Si2H6 on monoclinic HfO2(001) after fluorination to 7.6 bridging F per square nanometre, coverage 0.95 per nm², intact by r²SCAN+rVV10 (remark: one of several forms of this termination; the surface is metastable, as it has a lower form) → shortest bond from adsorbate H to surface Hf 2.24 Å, largest change in Si-H bond length on adsorption 0.021 Å, largest change in Si-Si bond length on adsorption 0.005 Å